Calculated properties

When the gas-phase dissociation InCl(OiPr)⁻ → In(OiPr)⁻ + Cl is calculated with ωB97M-V//ωB97X-D3(BJ) (remark: not checked against measurements), the E_diss at 0 K is 4.88 eV.
When the gas-phase dissociation SeEtCl⁺ → SeEt + Cl⁺ is calculated with ωB97M-V//ωB97X-D3(BJ) (remark: not checked against measurements), the E_diss at 0 K is 7.03 eV.
When the gas-phase dissociation ZrCp(OH)2⁺ → ZrCp(OH) + OH⁺ is calculated with ωB97M-V//ωB97X-D3(BJ) (remark: not checked against measurements), the E_diss at 0 K is 12.57 eV.
When the gas-phase dissociation Mo(CO)2(CNMe)⁺ → Mo(CO)(CNMe)⁺ + CO (CNMe: methyl isocyanide) is calculated with ωB97M-V//ωB97X-D3(BJ) (remark: not checked against measurements; unsure, as CCSD(T) disagrees; a ground state's spin is unsure), the E_diss at 0 K is 1.15 eV.
When the gas-phase dissociation MgCl(OiPr)⁺ → Mg(OiPr)⁺ (rearranged) + Cl is calculated with ωB97M-V//ωB97X-D3(BJ) (remark: not checked against measurements), the E_diss at 0 K is 2.78 eV.
We ran ωB97M-V//ωB97X-D3(BJ) on the gas-phase dissociation SiMeBr2⁻ → SiBr2⁻ + CH3 (remark: not checked against measurements) and found that its E_diss at 0 K is 3.09 eV.
When the gas-phase unimolecular decomposition of the (SiF3)2O cation to the SiF3O cation and neutral SiF3 (parent molecule: hexafluorodisiloxane) is calculated with ωB97M-V//ωB97X-D3(BJ) (remark: not checked against measurements), the E_diss at 0 K is 5.92 eV.
We ran ωB97M-V//ωB97X-D3(BJ) on the gas-phase dissociation Zn(OH)(hfac)⁺ → Zn(hfac)⁺ + OH (hfac: hexafluoroacetylacetonato) (remark: not checked against measurements) and found that its E_diss at 0 K is 2.08 eV.
We ran ωB97M-V//ωB97X-D3(BJ) on the gas-phase reaction SnBrI2⁻ → SnBrI + I⁻ (remark: not checked against measurements) and found that its E_diss at 0 K is 1.90 eV.
When the gas-phase dissociation CoO(OH)2⁺ (rearranged) → CoO(OH)⁺ + OH is calculated with ωB97M-V//ωB97X-D3(BJ) (remark: not checked against measurements; unsure, as CCSD(T) disagrees; spin-contaminated; a ground state's spin is unsure), the E_diss at 0 K is 3.09 eV.
When the gas-phase reaction RuO2Br⁻ → RuO2 + Br⁻ is calculated with ωB97M-V//ωB97X-D3(BJ) (remark: not checked against measurements), the E_diss at 0 K is 2.74 eV.
We ran ωB97M-V//ωB97X-D3(BJ) on GeCl3(OCH2CF3)⁻(g) → GeCl3(g) + OCH2CF3⁻(g) (remark: not checked against measurements) and found that its E_diss at 0 K is 3.14 eV.
We ran ωB97M-V//ωB97X-D3(BJ) on the gas-phase dissociation MoCl(PMe3)⁺ → Mo(PMe3)⁺ + Cl (remark: not checked against measurements) and found that its E_diss at 0 K is 3.50 eV.
We ran ωB97M-V//ωB97X-D3(BJ) on the gas-phase dissociation TiCp(NH2)2⁻ → TiCp(NH2)⁻ + NH2 (remark: not checked against measurements; a ground state's spin is unsure; spin-contaminated) and found that its E_diss at 0 K is 3.86 eV.
When the gas-phase dissociation GaH3(PH3)⁻ (rearranged) → GaH2(PH3) + H⁻ is calculated with ωB97M-V//ωB97X-D3(BJ) (remark: not checked against measurements), the E_diss at 0 K is 2.74 eV.
When the gas-phase dissociation InMe(OMe)⁻ → In(OMe)⁻ + CH3 is calculated with ωB97M-V//ωB97X-D3(BJ) (remark: not checked against measurements), the E_diss at 0 K is 2.29 eV.
We ran ωB97M-V//ωB97X-D3(BJ) on gas-phase cleavage of the parent ion InF(NH2)⁺ into the fragment ion In(NH2)⁺ and atomic F (remark: not checked against measurements) and found that its E_diss at 0 K is 3.30 eV.
When the gas-phase dissociation TiCl3(NMe2)⁻ → TiCl3⁻ + NMe2 is calculated with ωB97M-V//ωB97X-D3(BJ) (remark: not checked against measurements), the E_diss at 0 K is 3.05 eV.
When the gas-phase dissociation SnF4(PH3)⁺ (in loosely held pieces) → SnF3(PH3)⁺ + F is calculated with ωB97M-V//ωB97X-D3(BJ) (remark: not checked against measurements), the E_diss at 0 K is 2.41 eV.
When the gas-phase dissociation InH2(NHtBu)⁻ → InH(NHtBu)⁻ + H is calculated with ωB97M-V//ωB97X-D3(BJ) (remark: not checked against measurements), the E_diss at 0 K is 1.86 eV.
When the gas-phase dissociation PMe2(iPr)⁺ → PMe2⁺ + iPr is calculated with ωB97M-V//ωB97X-D3(BJ) (remark: not checked against measurements), the E_diss at 0 K is 3.05 eV.
We ran ωB97M-V//ωB97X-D3(BJ) on the gas-phase reaction Si(SiH3)F3⁻ → Si(SiH3)F2 + F⁻ (remark: not checked against measurements; the ion is at best metastable) and found that its E_diss at 0 K is 3.47 eV.
We ran ωB97M-V//ωB97X-D3(BJ) on the gas-phase unimolecular decomposition of the SnF(NH2)3 cation to the SnF(NH2)2 cation and neutral NH2 (remark: not checked against measurements) and found that its E_diss at 0 K is 1.69 eV.
We ran ωB97M-V//ωB97X-D3(BJ) on the gas-phase dissociation MeCpH⁺ → C6H7 (SMILES [CH2]C1=CC=CC1) + H⁺ (parent molecule: 1-methylcyclopentadiene) (remark: not checked against measurements) and found that its E_diss at 0 K is 9.08 eV.
We ran ωB97M-V//ωB97X-D3(BJ) on the gas-phase dissociation ScCl3(SMe2)⁺ → ScCl3 + Me2S⁺ (remark: not checked against measurements) and found that its E_diss at 0 K is 0.35 eV.
When H atom loss from gas-phase InH2(NH2)⁻ to give InH(NH2)⁻ is calculated with ωB97M-V//ωB97X-D3(BJ) (remark: not checked against measurements; a structure keeps a stray imaginary mode), the E_diss at 0 K is 1.87 eV.
We ran ωB97M-V//ωB97X-D3(BJ) on the gas-phase dissociation Mo(NtBu)Br⁻ → MoBr⁻ + NtBu (remark: not checked against measurements) and found that its E_diss at 0 K is 4.61 eV.
We ran ωB97M-V//ωB97X-D3(BJ) on the gas-phase dissociation HfF4(NMe3)⁺ (in loosely held pieces) → HfF3(NMe3) + F⁺ (remark: not checked against measurements) and found that its E_diss at 0 K is 15.76 eV.
When the gas-phase dissociation ZrCl4(OH2)⁺ → ZrCl4⁺ + H2O is calculated with ωB97M-V//ωB97X-D3(BJ) (remark: not checked against measurements), the E_diss at 0 K is 1.77 eV.
We ran ωB97M-V//ωB97X-D3(BJ) on gas-phase cleavage of the parent ion SiFCl2⁺ into the fragment ion SiCl2⁺ and atomic F (remark: not checked against measurements) and found that its E_diss at 0 K is 6.05 eV.
We ran ωB97M-V//ωB97X-D3(BJ) on gas-phase cleavage of the parent ion SiHFClI⁺ into the fragment ion SiHFCl⁺ and atomic I (remark: not checked against measurements) and found that its E_diss at 0 K is 1.35 eV.
When the gas-phase dissociation Mo(NMe2)⁺ → Mo⁺ + NMe2 is calculated with ωB97M-V//ωB97X-D3(BJ) (remark: not checked against measurements), the E_diss at 0 K is 2.96 eV.